Within r2SCAN, the Hf–vacancy pair moving on the Ge sublattice in rutile germanium(IV) oxide (space group P4_2/mnm) (q = -4) is found to have a migration barrier height along [1 1 0] of 3.24 eV, a maximum E_saddle among steps that move the dopant of 3.02 eV, an upper-bound migration energy Em parallel to the (1 -1 0) plane of 3.29 eV and an upper bound to the energy barrier for migration in three dimensions of 3.54 eV.

Within r2SCAN, interstitial Ag diffusion in cuprite red copper oxide (space group Pn-3m) (q = +1) (remark: The lowest form's or the saddle's largest moves, in the smaller cell and then in HSE06, add up to over 0.8 Å, so HSE06's value is less sure) is found to have a 3D migration energy barrier Em of 0.20 eV.

Within RPA+ on r²SCAN's orbitals, Al migration by the interstitial mechanism in La2O3 (hexagonal, charge +1) (remark: The lowest form's or the saddle's largest moves, in the smaller cell and then in HSE06, add up to over 0.8 Å, so HSE06's value is less sure; this method missed its lab check) is found to have an activation energy for migration in the (0 0 1) plane of 1.02 eV.

Bi diffusion via vacancies in rhombohedral dibismuth tritelluride (ion charge: 3, path: the easiest) was studied in r²SCAN+rVV10 on a learned potential's paths, where its diffusion barrier equals 1.30 eV.